Simulation summary

Compound, Space group, System, Method, Remark, "E_em for electron capture at q = 0 (vertical, if radiative) [eV]", "Vertical excitation energy from the defect level to the CBM, initial charge state -1 [eV]", "Vertical luminescence energy for valence-band hole capture, initial defect charge -1 [eV]", "Vertical optical ionization energy, hole to the valence band, initial charge state 0 [eV]"
3C-SiC, F-43m, "Sc on Si's site, net spin 1 μB at charge 0 and 0 μB at charge -1", HISS, such values missed their lab check, 1.38, 2.47, 0.28, 1.38